Simulation summary

Cd-doped polar orthorhombic Hf0.5Zr0.5O2 (Pca2₁) with Cd on 6.25% of cation sites and charge-compensating vacancies on 3.12% of O sites, stress-free, single Hf15Zr15Cd2O62 special quasirandom structure, collective polarization reversal through the nonpolar tetragonal intermediate by HSE06 on r²SCAN+rVV10 geometries (remark: not checked against measurements) → polarization reversal barrier 43.7 meV per formula unit
polar orthorhombic (Pca21) HfO2 with Nb on 6.25% of the cation sites and N on 3.12% of the anion sites, stress-free, one quasi-random Hf30Nb2O62N2 cell, uniform polarization reversal through the tetragonal structure by HSE06 on r²SCAN+rVV10 geometries (remark: not checked against measurements; the tetragonal structure is distorted) → polarization reversal barrier 67.6 meV per formula unit